When PoTe2 (P-3m1) is calculated with optB86b-vdW, the enthalpy of formation is 0.0 eV/atom.
When SiTe<sub>2</sub> (No. 14) is calculated with r2SCAN meta-GGA, the enthalpy of formation is -0.1 eV/atom.
When Ag<sub>8</sub>Al<sub>4</sub>La (No. 139) is calculated with r2SCAN meta-GGA, the enthalpy of formation is -0.2 eV/atom.
When Lu3InO6 (Ia-3) is calculated with r2SCAN meta-GGA, the enthalpy of formation is -3.3 eV/atom.
When BaCO<sub>3</sub> (No. 160) is calculated with HSE06 hybrid DFT, the enthalpy of formation is -2.3 eV/atom. In experiments on BaCO3 (Pnma), the formation enthalpy is -1216 kJ/mol (298 K).
When Ni5HfO4(BO3)2 (Pnma) is calculated with r²SCAN+U, the enthalpy of formation is -2.1 eV/atom.
When GeInO<sub>6</sub>Ta (No. 149) is calculated with r2SCAN meta-GGA, the enthalpy of formation is -2.3 eV/atom.
When As<sub>2</sub>Be<sub>3</sub>Li<sub>3</sub>P (No. 129) is calculated with r2SCAN meta-GGA, the enthalpy of formation is -0.6 eV/atom.
We ran r²SCAN+rVV10 on Sn5Te4I (I4/m) and found that its enthalpy of formation is -0.2 eV/atom.
We ran HSE06 hybrid DFT on ordered Ge<sub>0.5</sub>Si<sub>0.5</sub> (No. 164) and found that its enthalpy of formation is 0.0 eV/atom.
We ran r2SCAN meta-GGA on tetragonal Al<sub>2</sub>S<sub>3</sub> and found that its enthalpy of formation is -1.2 eV/atom. Experimentally, Al2S3 (P61) has a formation enthalpy of -172.9 kcal/mol (298 K, combustion microbomb calorimetry).
We ran HSE06+D3 on As<sub>2</sub>S<sub>3</sub> (No. 14) and found that its enthalpy of formation is -0.2 eV/atom. Experiment gives it a formation enthalpy of -85.8 kJ/mol (α, orpiment, 298.15 K).